aqueous HF + Si(OH)3(NHSi(OH)3) reaction that gives Si(OH)3(NH2) + SiF(OH)3, undissociated solutes at 1 mol L⁻¹ in pure water, no explicit solvent molecules by ωB97M-V/SMD//B3LYP-D4 (remark: checked against only a few measurements; the continuum hydrates HF too weakly) -> free-energy change ΔG from reactants to products at 25 °C -75.5 kJ mol⁻¹, electronic energy of reaction -60.1 kJ mol⁻¹
In-Zn-O in the amorphous phase (In:Zn at. ratio 1:1), O atom (bonded to 3 In and 1 Zn; 2.96 Å from the defect) at interstitial H (charge -1; as H on metal; nearest metals Zn at 1.6 Å, In at 2.1 Å, In at 2.3 Å, Zn at 2.6 Å and Zn at 3.1 Å) by r2SCAN (remark: not checked against measurements; a learned potential made the glass; usually not the lowest form at this charge; includes a lasting rearrangement of the glass; without the cell's charged background, about 0.2 eV higher per unit of positive charge; with the core hole its sign may differ) -> initial-state O 1s binding energy relative to the average for oxygen in the defect-free film 0.45 eV, ΔE_B(O 1s, initial state) with respect to the same site in the defect-free cell 0.04 eV
wurtzite AlN (P63mc), Li on Al's site next to O on N's site, in its lowest form at each charge by HSE06 (remark: the spin is unsure; not checked against measurements) -> shift of the defect formation energy on -1.5% hydrostatic volume change, q = +1, Fermi level pinned at the valence band maximum 51 meV, shift of the defect formation energy on +1.5% hydrostatic volume change, q = +1, Fermi level pinned at the valence band maximum -59 meV, change in defect formation energy at -2% biaxial strain in the (001) plane for charge state +1, with the Fermi level at the VBM -57 meV, change in defect formation energy at +2% biaxial strain in the (001) plane for charge state +1, with the Fermi level at the VBM -27 meV, strain-induced shift in formation energy for the lowest-energy defect orientation, uniaxial stress along [100], -1% strain, q = +1, E_F = E_VBM -40 meV, strain-induced shift in formation energy for the lowest-energy defect orientation, uniaxial stress along [100], +1% strain, q = +1, E_F = E_VBM -13 meV
Al-substituted rutile TiO2 with interstitial lithium (8-f.u. supercell, 2 Al_Ti, 2 Li_i), most stable of the configurations tested, unstressed, C2 space group by r2SCAN+rVV10 (remark: not checked against measurements) -> O weight at the valence band maximum (VBM) 0.98, proportion of the conduction band edge derived from titanium states 0.87, proportion of the conduction band edge derived from oxygen states 0.11
SiCl2SiCl3 on Si-terminated tetragonal MoSi2(112) with 7.3 preadsorbed N atoms per nm², slab cell with a surface area of 1.24 nm² by rev-vdW-DF2 (remark: the surface itself rearranges; the layer has a lower arrangement that the search missed; may include a further rebuilding of the surface) -> nearest-neighbor distance from adsorbate Si to surface Si 2.36 Å, maximum Cl-Si bond length within the adsorbate 2.09 Å, length of the Si–Si bond in the adsorbed state 2.36 Å
NiZr4P (P4/mcc), DFT-r2SCAN optimised crystal structure by r2SCAN + Boltzmann transport with a constant mean free path (remark: this method missed its lab check; the bands' parts of the mean Hall coefficient nearly cancel, so unequal scattering could change even its sign) -> apparent carrier density 1/(e·abs(⟨R_H⟩)) at 295 K 5.86 ×10²² cm⁻³, Hall mobility at 295 K divided by the mean free path in nm 0.585 cm2/V·s
β-Si3N4(0001) (6.0 NH2/nm², 6.0 NH/nm²), Cl atom (in Cl3Zr; bonded to Zr; accepting an H bond from N; one of 2 alike) of the adsorbed product of the step N-H* + ZrCl4 → N-ZrCl3* + HCl, adsorbed at an areal density of 0.67/nm² by PBEsol ΔSCF on r2SCAN+rVV10 geometries (remark: its lab check passed, but had no case like this; the product may have lower forms) -> Cl 2p3/2 XPS peak position on a binding-energy scale zeroed at the adsorbate-free surface's vacuum level and calibrated with one measured line 201.61 eV
clean Ga-adatom GaN(000-1)-(2×2) surface, reaction C3H8(g) → CH(CH3)2* + H* (dissociative adsorption; CH(CH3)2 goes to the Ga adatom and H to the N rest atom) at an adatom and the nearest rest atom (bare Ga and bare N), in-plane supercell area 1.05 nm² by r2SCAN+rVV10 -> d(C-Ga) of the new bond, product 1.97 Å, d(H-N) of the new bond, product 1.02 Å